First-principles data

With r2SCAN meta-GGA, we obtain for a neutral O vacancy in Sr2AlAsO6 in Fm-3m (O-rich) an energy of formation of 3.93 eV. Calculations on In2Al3P5 in Cmc2_1, #36 with r2SCAN meta-GGA yield a density of 3.44 g/cm³, an energy relative to the most stable decomposition products of 14 meV/atom and a crystal binding energy relative to isolated atoms of 3.83 eV/atom. With HSE06 hybrid DFT, we obtain for In5As4P in Cm, #8 a calculated band gap of 0.53 eV. With r2SCAN meta-GGA, we obtain for Ca2HfO3 in P6_3/mmc, #194 an incompressibility of 155 GPa. Calculations on CaNi2Ga in Pmma, #51 with r2SCAN meta-GGA yield a G-modulus of 43 GPa and a Young's modulus E of 107 GPa. Calculations on the (001) face of Ni9Au2O13 in Cm, #8 (slab: large) with r2SCAN meta-GGA yield an E_ads of H2O (r2SCAN) of -1.40 eV, an E_ads of NH3 (r2SCAN) of -2.03 eV and a r2SCAN adsorption energy difference (H2O minus NH3) of 0.63 eV. With r2SCAN+rVV10, we obtain for SrPbCdF6 in P-3m1, #164 a magnetic moment of 0.00 μB/atom. With DFT (PBEsol), we obtain for Sc2Zr9MoN12 in C2/m, #12 an incompressibility of 265 GPa. With r2SCAN meta-GGA, we obtain for the V_N[0] defect in B11C12N9 in P-6m2, #187 a vacancy-induced change in total magnetic moment of 1 μB. Calculations on the (101) face of YPdSb in Pnma, #62 with r2SCAN+rVV10 yield a work function φ of 3.37 eV. Calculations on Zr3TiC4 in R-3m with r2SCAN meta-GGA yield a density of 6.21 g/cm³, an energy relative to the most stable decomposition products of 47 meV/atom, a crystal binding energy relative to isolated atoms of 7.48 eV/atom and an electronic DOS g(EF) of 0.13 per eV per atom. Calculations on the (0001) face of Ni9Pd4SiTe25 in P3, #143 with the study of adsorption in HSE06 (starting from r2SCAN's structures) (remark: on one of two sides that nearly tie) yield a DFT-HSE06 adsorption energy of atomic hydrogen of -0.39 eV and an E_ads(H) − E_ads(S) (HSE06) of 0.10 eV.